- adsorbate-free Ru(0001) versus β-phase Si₃N₄(0001) with coverages of 6.0 OH nm⁻² and 6.0 NH nm⁻², initial uptake of tricarbonyl(trimethylenemethane)ruthenium with no inhibitor, gas-phase precursor at a pressure of 10 Pa: transition-state theory on r2SCAN+rVV10 (no better than guessing on published processes) (remark: this method missed its lab check on sticking probabilities; first steps on ideal surfaces, not a film's selectivity; the slab has a lower form; this approach missed its lab check on selectivity; uptake on Ru(0001) may be too high; uptake on hydroxylated Si3N4 may be too low) log₁₀ of the uptake selectivity ratio, Ru(0001) over hydroxylated Si₃N₄, at 150 °C 14.7, log₁₀ of the uptake selectivity ratio, Ru(0001) over hydroxylated Si₃N₄, at 250 °C 13.7